## Ca₅Zn₂Al (space group Fmmm, no. 69), neutral Zn-on-Al antisite defect, 32-atom cell
r²SCAN+D3(BJ) results
density of states within about 0.4 eV of the Fermi level: 0.789 states/eV per atom

## β-Ti₃Au (space group Pm3̄n, no. 223), Zr dopant on an Au site, 12.5% Zr
r²SCAN results
density of states within about 0.4 eV of the Fermi level: 1.147 states/eV per atom

## fluorite-type AuAl₂, Ga dopant on an Au site, 12.5% Ga
rev-vdW-DF2 results
density of states within about 0.4 eV of the Fermi level: 0.260 states/eV per atom

## La₂Cu₂GeSn (space group P6̄m2, no. 187)
HISS results
density of states within about 0.4 eV of the Fermi level: 0.197 states/eV per atom

## IrAl₃ (space group P6₃/mmc, no. 194), Bi dopant on an Ir site, 25% Bi
HSE results
density of states within about 0.4 eV of the Fermi level: 0.203 states/eV per atom

## W3Ag (space group Pm-3m), neutral Ag-on-W antisite, 32-atom cell
OFR2 results
density of states within about 0.4 eV of the Fermi level: 0.594 states/eV per atom

## CoSn2 (space group I4/mcm), Ni substituting for Sn, 25% Ni
r²SCAN results
density of states within about 0.4 eV of the Fermi level: 0.701 states/eV per atom

## SnGeIn₄Se₈ (space group R3m, no. 160), neutral Se-site vacancy (next to 4 In), 28-atom cell
GGA-PBEsol results
density of states within about 0.4 eV of the Fermi level: 0.209 states/eV per atom

## Ti₃VSi₂Ge₂ (space group Pmmm, no. 47)
HSE results
density of states within about 0.4 eV of the Fermi level: 0.402 states/eV per atom

## Nb₂Al (space group I4/mcm, no. 140)
HSE results
density of states within about 0.4 eV of the Fermi level: 0.529 states/eV per atom

## TiNi9Si2 (space group P4/mmm)
r²SCAN results
density of states within about 0.4 eV of the Fermi level: 0.588 states/eV per atom

## InAl₃B₄As₈ (space group Cm, no. 8)
DFT-LDA results
density of states within about 0.4 eV of the Fermi level: 0.084 states/eV per atom

## ZrNb2C3 (space group Immm)
HSE results
density of states within about 0.4 eV of the Fermi level: 0.257 states/eV per atom

## YbNi₄Au (space group F4̄3m, no. 216), neutral Ni-site vacancy, 24-atom cell
r²SCAN results
remark: 4f moments left out
density of states within about 0.4 eV of the Fermi level: 1.056 states/eV per atom
spin polarisation near the Fermi level: -57.32 %
largest spin moment on one atom: 0.590 μB

## Al₂PAs (space group P6̄m2, no. 187)
r²SCAN results
density of states within about 0.4 eV of the Fermi level: 0.194 states/eV per atom

## Mg₂Rh₂Si (space group P4/mbm, no. 127), neutral Rh-site vacancy, 40-atom cell
HSE results
density of states within about 0.4 eV of the Fermi level: 0.288 states/eV per atom